With DFT-r2SCAN, we obtain for ZnBe3Se4 [P6_3mc] a bulk modulus of 75 GPa. Calculations on CaNbN2 [R-3m] with DFT-r2SCAN yield a volume of 12.1 Å^3/atom. Calculations on a (01-18) slab of MgTe (magnesium telluride) [R-3m] with DFT-r2SCAN yield a surface energy of 0.38 J m⁻². Experiment gives ZnS (phase not stated) a Young's modulus of 74.5 GPa (CVD). Experiment gives ZnS (sphalerite, F-43m) a shear modulus of 32.3 GPa (isotropic polycrystalline average). With r²SCAN+rVV10, we obtain for 15R-ZnS [R3m] a shear modulus G of 35 GPa and an elastic modulus (E) of 92 GPa. With r²SCAN+rVV10, we obtain for B3ON2F [P2_1] a ρ of 2.22 g cm⁻³, a decomposition energy (negative if stable) of 18 meV/atom and an atomization energy per atom of 6.58 eV atom⁻¹. Calculations on Cs2PbGe [I-4c2] with DFT-HSE06 yield a calculated band-gap energy of 1.21 eV. Calculations on Pd2MoO4 [P2/c] with DFT-r2SCAN yield a ρ of 7.09 g cm⁻³, a decomposition energy (negative if stable) of 45 meV/atom, an atomization energy per atom of 4.90 eV atom⁻¹ and a DOS at the Fermi level of 0.16 per eV per atom. Calculations on BaCdSiS4 [Ama2] with DFT-PBEsol yield a ρ of 3.80 g cm⁻³ and a decomposition energy (negative if stable) of 6 meV/atom. Calculations on MnCo4 [R-3m] with DFT-r2SCAN yield a magnetic moment of 2.20 μB/atom. With DFT-r2SCAN, we obtain for V2CoB3 [Cmcm] a ρ of 6.20 g cm⁻³, a decomposition energy (negative if stable) of 110 meV/atom, an atomization energy per atom of 6.05 eV atom⁻¹ and a DOS at the Fermi level of 0.55 per eV per atom. Calculations on ordered Mg0.5Hg0.5Te [R3m] with r²SCAN+rVV10 yield a shear modulus G of 13 GPa and an elastic modulus (E) of 35 GPa. With DFT-r2SCAN, we obtain for AgMnSe2 [P3m1] a ρ of 6.12 g cm⁻³, a decomposition energy (negative if stable) of 36 meV/atom, an atomization energy per atom of 3.29 eV atom⁻¹ and a DOS at the Fermi level of 0.40 per eV per atom. With DFT-r2SCAN, we obtain for VO2F (vanadium dioxyfluoride) [P6_3/m] a formation energy of -2.63 eV atom⁻¹. With r²SCAN+rVV10, we obtain for CoNiBe2 [Fm-3m] a bulk modulus of 213 GPa. With DFT-r2SCAN, we obtain for Pb6TeO12 [R3] a ρ of 9.09 g cm⁻³, a decomposition energy (negative if stable) of 58 meV/atom and an atomization energy per atom of 3.89 eV atom⁻¹. With DFT-r2SCAN, we obtain for ordered Hf0.5Ti0.5N [I4_1/amd] a volume of 10.7 Å^3/atom. With DFT-r2SCAN, we obtain for Ti2Nb3Co4CuGe5 [I-4m2] (temperature: 300) a largest eigenvalue of κ_lat (r2SCAN, phonon BTE, T = 300 K) of 22.12 W/(m·K), an isotopically pure average lattice thermal conductivity at 300 K (r2SCAN, BTE) of 20.60 W/(m·K), a four-phonon scattering fraction for heat-carrying modes at 300 K from the Boltzmann transport equation with r2SCAN of 3.6 %, a phonon mean free path at which the normalized cumulative κL reaches 0.5 (BTE with r2SCAN, T = 300 K) of 51.2 nm, a κ_lat along the a axis at 300 K from the phonon Boltzmann equation in r2SCAN of 22.12 W/(m·K) and a lattice thermal conductivity along the b axis at 300 K (BTE, r2SCAN) of 22.12 W/(m·K). With DFT-r2SCAN, we obtain for ScZr2Pd [Cmcm] a magnetic moment of 0.00 μB/atom. With r²SCAN+rVV10, we obtain for Na6LiSc14As7S14 [R-3] a formation energy of -1.85 eV atom⁻¹. Calculations on LiPtSbS3(001) surface [P2_12_12_1] with r²SCAN+rVV10 yield a surface energy of 0.47 J m⁻². With Boltzmann equation in r²SCAN, we obtain for Tl2AgGa3Al4S12 [P2_1] (temperature: 150) a BTE-calculated mean phonon thermal conductivity κph at 150 K using the r²SCAN functional of 0.60 W/(m·K), a worst-direction phonon thermal conductivity kph at 150 K (Boltzmann transport, r2SCAN) of 0.44 W/(m·K), a r2SCAN Boltzmann-transport lattice thermal conductivity anisotropy (highest/lowest direction) at 150 K of 1.94, a r2SCAN BTE mode-averaged phonon linewidth normalized by frequency at 150 K of 2.08 % and a wave-like tunneling fraction of the lattice thermal conductivity at 150 K from the Boltzmann transport equation with r2SCAN of 24.06 %. Calculations on Fe2CoRh [P4/mmm] with DFT-r2SCAN yield a shear modulus G of 100 GPa and an elastic modulus (E) of 258 GPa. Calculations on Ag2AlBO4 [I-4] with DFT-r2SCAN yield a ρ of 6.07 g cm⁻³, a decomposition energy (negative if stable) of 71 meV/atom and an atomization energy per atom of 5.22 eV atom⁻¹. With DFT-r2SCAN, we obtain for Li3Mn5Te8 [P-4m2] a formation energy of -0.61 eV atom⁻¹.